| Compound | Symmetry | Theory | Result |
|---|---|---|---|
| ThHSI | R3m, rhombohedral | hybrid DFT (HSE06) | calculated lowest direct bandgap 4.27 eV; calculated E_g^SOC 3.99 eV; calculated minimum direct band gap with spin-orbit coupling 4.12 eV |
| Zn(NO3)2 | R-3 | DFT (r2SCAN) | calculated lowest direct bandgap 3.94 eV |
| C5H9N3 | P212121, orthorhombic | r2SCAN+rVV10 | calculated lowest direct bandgap 4.30 eV |
| CaN | C2/m, monoclinic | hybrid DFT (HSE06) | calculated lowest direct bandgap 1.28 eV |